Simulation summary

crystal & system & functional & remark & orders of magnitude by which uptake on Ru(0001) is faster than on Al2O3 at 150 °C \\
\hline
clean Ru(0001) vs. amorphous Al2O3 with 7.2 OH/nm² & initial uptake of tricarbonyl(trimethylenemethane)ruthenium after the inhibitor (dimethylamino)trimethylsilane (100 Pa; a layer with a one-molecule gap in each cell wherever it stays), precursor pressure at the surface 10 Pa & transition-state theory on optB88-vdW//r2SCAN+rVV10 (no better than guessing on published processes) & r2SCAN+rVV10 missed its lab check on sticking probabilities; first steps on ideal surfaces, not a film's selectivity; one patch of a glass that a learned potential made; the slab has a lower form; this approach missed its lab check on selectivity; uptake on Ru(0001) may be too high & 10.7 \\